DFT results

We ran r2SCAN meta-GGA on Li2MgBr2Cl2 [Cmmm] and found that its me* is 0.35 m0.

We ran HSE06+D3(BJ) on Sn2SiS3Se3 [P3m1, no. 156] and found that its me* is 0.48 m0.

We ran r2SCAN meta-GGA on Sc2InAl2GaN6 [Pm, no. 6] and found that its me* is 0.55 m0.

We ran DFT (PBEsol) on LaGaSe2 [Pmn21] (remark: doubtful) and found that its me* is 0.52 m0.

When RbBaAs [P4/nmm, no. 129] is calculated with r2SCAN meta-GGA, the me* is 0.29 m0.

We ran MGGAC on Ga5SbAs4 [I-4, no. 82] (remark: doubtful) and found that its me* is 0.09 m0.

When Mg2Be4SeS5 [P1] is calculated with DFT (PBEsol), the me* is 0.40 m0.

We ran r2SCAN meta-GGA on InAl4Sb5 [I-4m2, no. 119] and found that its me* is 0.28 m0.

We ran DFT (PBEsol) on BaYO2Cl [P4mm] and found that its me* is 0.45 m0.

We ran DFT (PBEsol) on AgGaGeSe4 [I-4, no. 82] and found that its me* is 0.13 m0.

When InAl2GaAsSb3 [Pm, no. 6] is calculated with r2SCAN meta-GGA, the me* is 0.13 m0.

We ran r2SCAN+rVV10 on In2GaAlSb4 [P-4m2, no. 115] and found that its me* is 0.03 m0.

When AgRbBi2S4 [C2] is calculated with AM05, the me* is 0.33 m0.

We ran DFT (PBEsol) on Mg2SeTe [R-3m, no. 166] and found that its me* is 0.24 m0.

When ScIn2AlN4 [R-3m, no. 166] is calculated with DFT-LDA, the me* is 0.50 m0.

When Ge3Si5C8 [P3m1] is calculated with DFT (PBEsol), the me* is 0.39 m0.

We ran DFT (PBEsol) on Cs3AsO4 [P63] and found that its me* is 0.57 m0.

When ScPdP [F-43m, no. 216] is calculated with DFT (PBEsol) (remark: doubtful), the me* is 0.58 m0.

We ran HSE06 hybrid DFT on BaSrSTe [R3m, no. 160] and found that its me* is 0.40 m0.

We ran r2SCAN meta-GGA on Cu2CdSiS2TeSe [P1, no. 1] and found that its me* is 0.16 m0.

We ran r2SCAN meta-GGA on GaTaO4 [I41md] and found that its me* is 0.91 m0.

We ran GFN1-xTB (tight binding) on PbSi5C6 [Pmm2, no. 25] and found that its me* is 0.40 m0.

When Sc2Se2Te [Immm, no. 71] is calculated with r2SCAN+rVV10, the me* is 0.59 m0.

When RbMgAsBr5Cl [P1, no. 1] is calculated with r2SCAN meta-GGA, the me* is 1.50 m0.

When Bi4Sb2Se3 [P-3m1, no. 164] is calculated with DFT-LDA, the me* is 0.07 m0.

When Cs4AuHCl2 [P2/m] is calculated with DFT (PBEsol), the me* is 0.49 m0.

We ran mBJ on TiSiN2O [Cc, no. 9] (remark: doubtful) and found that its me* is 5.26 m0.

When Tl3TeI [C2/m, no. 12] is calculated with rVV10, the me* is 0.31 m0.

We ran r2SCAN meta-GGA on Ca3Se2Te [P-3m1, no. 164] and found that its me* is 0.39 m0.

We ran DFT (PBEsol) on Ag3NbS4 [P-43m, no. 215] (remark: doubtful) and found that its me* is 1.34 m0.

We ran r2SCAN meta-GGA on InB4N5 [Imm2, no. 44] and found that its me* is 0.51 m0.

We ran rVV10 on Fr2LuAgBr6 [Fm-3m, no. 225] and found that its me* is 0.25 m0.